DFT results

Crystal	Space group	Case	Theory	Remark	Result
CdGaSbS	Pca21	-	HSE	-	calculated band gap 1.4 eV
Eu₅Rh₂	No. 15	-	r²SCAN+rVV10	-	elongation of the equilibrium shape 1.1; flatness of the equilibrium shape 1.02; share of the equilibrium shape on its main form of face 19 %; mean surface energy of the equilibrium shape 0.836 J/m²; formation energy of a 5 nm particle -0.181 eV per atom; sphericity of the equilibrium shape 0.95
NiAg₄₀Au₁₅	No. 1	-	r²SCAN	-	volume 17 Å³/atom
Ca₃Fe₄V₆O₂₄	No. 2	-	r²SCAN	-	volume 13 Å³/atom
orthorhombic GdScO₃	-	(100) facet	band alignment (HSE06, as a correction to r²SCAN)	edges about 0.3 eV deeper on a face of like energy	barrier for electrons from InP by HSE06 3.34 eV; barrier for holes from InP by HSE06 1.49 eV; limiting barrier from InP by HSE06 at the most stable face 1.49 eV
Lu3SbO7	Cmcm	-	a search for surface states (r²SCAN)	-	calculated reach of empty surface states into the gap 0.79 eV; calculated reach of filled surface states into the gap 0.17 eV; calculated part of the gap that surface states fill 0.96 eV
FeHg₇As₈P₈	No. 1	-	r²SCAN+rVV10	-	energy of formation 0.1 eV/atom
Tb₇CoI₁₂	No. 148	-	r²SCAN	-	energy of formation -1.4 eV/atom
SrNb₁₅N₂₀	No. 8	-	r²SCAN	-	energy of formation -1.1 eV/atom
NdZnGa3	I4mm	-	r²SCAN	4f moments left out	net moment 0.0 μB/atom
Sr₁₆LaSc₃₁O₆₄	No. 8	-	HSE	-	calculated band gap 4.5 eV
Ga₂GeTe	No. 122	-	r²SCAN+rVV10	-	density 5.39 g/cm³; energy above competing phases -15 meV/atom; cohesive energy 3.38 eV/atom
PdAu₂Te₆	No. 162	-	optB86b-vdW	-	density 9.10 g/cm³; energy above competing phases 0 meV/atom; states at Fermi level 0.54 per eV per atom
Nd₆OsO₁₂	No. 148	-	r²SCAN, with HSE06's ε∞	-	highest vibration at Γ, with the longitudinal shift 710 cm⁻¹
MgBe₂Te₃	No. 36	-	the study of doping limits (r²SCAN+rVV10, against HSE06's band edges)	-	p-type doping limit above the valence-band top -0.44 eV; n-type doping limit below the conduction-band bottom 1.05 eV
TiW₂₃Rh₄₈	No. 6	-	r²SCAN	-	energy of formation -0.3 eV/atom